Simulation summary

When LiPZn [P4/nmm] is calculated with r2SCAN, the mean electron effective mass is 0.44 m_e.

We ran HSE06 on As2BeMgP2Pb2 [P1] (remark: doubtful) and found that its mean electron effective mass is 0.19 m_e.

We ran r2SCAN+D4 on Cs2Rb2BeP2 [R-3m] and found that its mean electron effective mass is 0.33 m_e.

When ordered CuIn0.5Al0.5Te2 [I-4] is calculated with PBEsol, the mean electron effective mass is 0.06 m_e.